## RbIn3S5 (P2/m), at 300 K
r²SCAN+rVV10 results
frequency at which the normalised accumulated lattice thermal conductivity reaches 50%: 53 cm^-1
frequency at which the normalised accumulated lattice thermal conductivity reaches 90%: 211 cm^-1

## HoCrTeO6 (P-31c), at 300 K
r²SCAN+U results
frequency at which the normalised accumulated lattice thermal conductivity reaches 50%: 71 cm^-1
frequency at which the normalised accumulated lattice thermal conductivity reaches 90%: 216 cm^-1

## Sm2OS2 (P2_1/c), at 300 K
DFT-r2SCAN results
frequency at which the normalised accumulated lattice thermal conductivity reaches 50%: 44 cm^-1
frequency at which the normalised accumulated lattice thermal conductivity reaches 90%: 132 cm^-1

## sulvanite Cu3NbTe4, at 600 K
r²SCAN+rVV10 results
frequency at which the normalised accumulated lattice thermal conductivity reaches 50%: 34 cm^-1
frequency at which the normalised accumulated lattice thermal conductivity reaches 90%: 62 cm^-1

## CaFe2O4-type BaGd2O4, at 300 K
DFT-r2SCAN results
frequency at which the normalised accumulated lattice thermal conductivity reaches 50%: 54 cm^-1
frequency at which the normalised accumulated lattice thermal conductivity reaches 90%: 128 cm^-1

## Bi6MnSe10 (R-3m), at 300 K
r²SCAN+rVV10 results
frequency at which the normalised accumulated lattice thermal conductivity reaches 50%: 38 cm^-1
frequency at which the normalised accumulated lattice thermal conductivity reaches 90%: 112 cm^-1

## LiCuO (I4/mmm), at 300 K
DFT-r2SCAN results
frequency at which the normalised accumulated lattice thermal conductivity reaches 50%: 59 cm^-1
frequency at which the normalised accumulated lattice thermal conductivity reaches 90%: 183 cm^-1

## HfZrRh2Sb2 (R3m), at 300 K
DFT-r2SCAN results
frequency at which the normalised accumulated lattice thermal conductivity reaches 50%: 73 cm^-1
frequency at which the normalised accumulated lattice thermal conductivity reaches 90%: 139 cm^-1